DFT results

Within HSE06, N<sub>i</sub>-Ga<sub>Al</sub> in AlN (charge +2, spin 1/2, about C1 symmetry, nucleus: N with 1 N at 1.18 Å and 1 Al at 1.94 Å, part of the defect and with the most spin) is found to have a ¹⁴N isotropic hyperfine coupling constant of 20.0 MHz, a ¹⁴N dipolar HFCC A<sub>dip</sub> (A∥ = A<sub>iso</sub> + 2A_dip) of 32.6 MHz, a ¹⁴N nuclear quadrupole coupling constant of 5.12 MHz, an asymmetry parameter of the electric-field-gradient (EFG) tensor of 0.04, a Voronoi spin population of the atom of 0.571 electrons and a s-projected spin magnetization within the atom's PAW sphere of 0.013 electrons.
Within DD-PBE0 on HSE06 geometries, Re<sub>Si</sub> in beta-Si<sub>3</sub>N<sub>4</sub> (charge +2, spin 1/2, about Cs symmetry, nucleus: N with 2 Si at 1.79 Å and 1 Re at 1.87 Å, 1.87 Å from the atom with the most spin) is found to have a ¹⁴N isotropic hyperfine coupling constant of 4.76 MHz, a ¹⁴N dipolar HFCC A<sub>dip</sub> (A∥ = A<sub>iso</sub> + 2A_dip) of 9.23 MHz, a ¹⁴N nuclear quadrupole coupling constant of -1.57 MHz and a Voronoi spin population of the atom of 0.165 electrons.
N<sub>O</sub>-La<sub>Hf</sub> in monoclinic HfO<sub>2</sub> [P2<sub>1</sub>/c] (charge -1, spin 1/2, on the O site with 4 Hf at a mean 2.20 Å, about C1 symmetry, nucleus: N with 3 Hf at 2.17 to 2.24 Å and 1 La at 2.42 Å, part of the defect and with the most spin) was studied in r²SCAN on HSE06 geometries (remark: this charge is never the stable one; in a test radical the isotropic part was over 25% off the all-electron value), where its ¹⁴N isotropic hyperfine coupling constant equals 42.3 MHz and its ¹⁴N dipolar HFCC A<sub>dip</sub> (A∥ = A<sub>iso</sub> + 2A_dip) equals 36.4 MHz.
Within r²SCAN on HSE06 geometries, V<sub>Ga</sub>-N<sub>P</sub> in GaP (charge -2, spin 1/2, about C1 symmetry, nucleus: N with 3 Ga at 1.91 Å, part of the defect, 4.11 Å from the atom with the most spin) (remark: in a test radical the isotropic part was over 25% off the all-electron value) is found to have a ¹⁴N isotropic hyperfine coupling constant of 0.04 MHz and a ¹⁴N dipolar HFCC A<sub>dip</sub> (A∥ = A<sub>iso</sub> + 2A_dip) of 0.16 MHz.